crystal & symmetry & system & functional & remark & result & experimental value \\
\hline
purple plague (AuAl$_{2}$) & Fm$\bar{3}$m, no. 225 & - & r2SCAN meta-GGA & - & lattice constant a 6.005 Å; density 7.698 g/cm³; mean distance to the nearest neighbour 2.600 Å & a = 6 Å (fluorite, 298 K), density = 7.5 g/cm³ (C1) \\
rhombohedral SrSnO$_{3}$ & R$\bar{3}$, no. 148 & uniaxial strain ∥ [0001]: -1% & DFT (PBEsol) & - & lattice constant a 5.626 Å; lattice constant c 15.93 Å; density 5.804 g/cm³; mean distance to the nearest neighbour 2.141 Å; shortest distance from Sn to its first shell of neighbours 2.074 Å; longest distance from Sn to its first shell of neighbours 2.129 Å & unstrained SrSnO3 (orthorhombic, Pnma): density = 6.56 g/cm³ (powder, X-ray density) \\
rhombohedral Ca$_{4}$PdO$_{6}$ & R$\bar{3}$c, no. 167 & biaxial ε$_{∥}$ = -3.6%, (0001) plane & r2SCAN meta-GGA & - & lattice constant a 8.964 Å; lattice constant c 11.49 Å; density 4.521 g/cm³; mean distance to the nearest neighbour 2.142 Å; shortest distance from Pd to its first shell of neighbours 2.008 Å; longest distance from Pd to its first shell of neighbours 2.008 Å & - \\
trigonal Li$_{2}$Mn$_{6}$HgO$_{12}$ & P$\bar{3}$, no. 147 & - & PBE+U & - & lattice constant a 9.326 Å; lattice constant c 2.899 Å & - \\
tetragonal Be$_{12}$Zr & I4/mmm, no. 139 & - & DFT (PBEsol) & doubtful: the k-mesh, or the interpolation on it, may be too coarse & lattice constant a 7.489 Å; lattice constant c 4.183 Å & - \\
orthorhombic ZnGaAlO$_{4}$ & Imma, no. 74 & biaxial ε$_{∥}$ = +2.4%, (001) plane & DFT (PBEsol) & - & lattice constant a 5.913 Å; lattice constant b 5.989 Å; lattice constant c 8.023 Å; density 5.285 g/cm³; mean distance to the nearest neighbour 1.940 Å; shortest distance from Ga to its first shell of neighbours 1.979 Å & - \\
orthorhombic KLaSi$_{4}$ & Pmmm, no. 47 & - & DFT (PBE) & - & lattice constant a 3.975 Å; lattice constant b 4.677 Å; lattice constant c 7.407 Å; density 3.502 g/cm³; mean distance to the nearest neighbour 2.666 Å; shortest distance from La to its first shell of neighbours 3.284 Å & - \\
tetragonal NbCo$_{2}$Pt & P4/mmm, no. 123 & uniaxial strain ∥ [110]: +2% & DFT (PBEsol) & - & lattice constant a 3.821 Å; lattice constant c 3.551 Å; density 13.00 g/cm³; mean distance to the nearest neighbour 2.608 Å; shortest distance from Pt to its first shell of neighbours 2.608 Å; longest distance from Pt to its first shell of neighbours 2.732 Å & - \\
rhombohedral PbSc$_{2}$B$_{2}$O$_{7}$ & R32, no. 155 & uniaxial strain ∥ [0001]: -1% & r2SCAN meta-GGA & - & lattice constant a 5.191 Å; lattice constant c 25.89 Å; density 3.551 g/cm³; mean distance to the nearest neighbour 1.606 Å; shortest distance from Pb to its first shell of neighbours 2.587 Å; longest distance from Pb to its first shell of neighbours 2.587 Å & - \\
orthorhombic ordered In$_{0.5}$Sc$_{0.5}$N & Pna2$_{1}$, no. 33 & uniaxial strain ∥ [100]: -1.2% & DFT (PBEsol) & - & lattice constant a 6.041 Å; lattice constant b 7.082 Å; lattice constant c 5.507 Å; density 5.294 g/cm³; mean distance to the nearest neighbour 2.103 Å; shortest distance from In to its first shell of neighbours 2.156 Å & - \\
rhombohedral InTe & R3m, no. 160 & under 1.5 GPa & PBE+D3(BJ) & - & lattice constant a 4.261 Å; lattice constant c 25.46 Å; density 6.033 g/cm³; mean distance to the nearest neighbour 2.798 Å; shortest distance from In to another atom 2.759 Å & InTe (tetragonal, I4/mcm) at ambient pressure: density = 6.29 g/cm³ \\
rhombohedral ordered ZnS$_{0.6}$Se$_{0.4}$ & R3m, no. 160 & uniaxial strain ∥ [1$\bar{1}$00]: -2% & DFT (PBE) & - & lattice constant a 3.880 Å; lattice constant c 48.44 Å; density 4.520 g/cm³; mean distance to the nearest neighbour 2.382 Å; shortest distance from Zn to its first shell of neighbours 2.351 Å; longest distance from Zn to its first shell of neighbours 2.486 Å & - \\